wurtzite GaN, Pd dopant on a Ga site, neutral charge state, spin magnetic moment 3 μ_B by HSE06 (partly with r2SCAN force constants) + T-matrix (remark: not checked against measurements; leaves out scattering by the defect's spin or reorientation) => lowest phonon scattering resonance frequency (sharp or broad) from phase-shift analysis 3.4 THz